Computed values

SiH$_3$/Si-terminated TaSi$_2$(10-12) with an I precoverage of 6.5 nm⁻², supercell area of 1.53 nm² by rev-vdW-DF2 (remark: the surface itself rearranges; the layer rearranges into a higher form than its reference, and a lower one may exist; an adsorbed state may be short-lived; the search may have missed a lower arrangement of the layer) => shortest bond between an Si atom of the adsorbate and an Si atom of the surface 2.50 Å, shortest interfacial Si–Ta bond, adsorbate Si to surface Ta 2.59 Å, shortest interfacial H–Ta bond, adsorbate H to surface Ta 1.87 Å, d$_{max}$(Si-H) within the adsorbate 1.79 Å
SiH3SiH2 adsorbed on Si-terminated tetragonal WSi2(112) precovered with 12.9 O per nm², 1.24 nm² cell by rev-vdW-DF2 (remark: the surface itself rearranges; may include a further rebuilding of the surface) => shortest bond between an Si atom of the adsorbate and an Si atom of the surface 2.42 Å, d$_{max}$(Si-H) within the adsorbate 1.58 Å, r(Si–Si) within the adsorbate 2.36 Å
cyclo[C(CH3)(SiH2)CHCHCHCH] adsorbed on Si-terminated ZrSi2(021) (axes c < a < b) by rev-vdW-DF2 => shortest bond between an Si atom of the adsorbate and an Si atom of the surface 2.31 Å, shortest interfacial Si–Zr bond, adsorbate Si to surface Zr 2.94 Å, shortest interfacial H–Zr bond, adsorbate H to surface Zr 2.14 Å, shortest interfacial C–Si bond, adsorbate C to surface Si 2.03 Å, shortest interfacial C–Zr bond, adsorbate C to surface Zr 2.63 Å, longest C–C bond in the adsorbed species 1.55 Å
SiHCl2 adsorbed on Si-terminated CoSi2(111) precovered with 2.7 Me-amd per nm², 1.49 nm² cell, Me-amd: N,N'-dimethylacetamidinate by rev-vdW-DF2 (remark: the layer has a lower arrangement that the search missed) => shortest bond between an Si atom of the adsorbate and an Si atom of the surface 2.34 Å, d$_{max}$(Cl-Si) within the adsorbate 2.16 Å, d(Si–H) in the adsorbate 1.49 Å
SiH3SiH2 adsorbed on Si-terminated NiSi2(111) precovered with 8.7 Cl per nm², 1.15 nm² cell by rev-vdW-DF2 (remark: the surface itself rearranges; the layer rearranges into a higher form than its reference, and a lower one may exist) => shortest bond between an Si atom of the adsorbate and an Si atom of the surface 2.39 Å, d$_{max}$(Si-H) within the adsorbate 1.50 Å, r(Si–Si) within the adsorbate 2.35 Å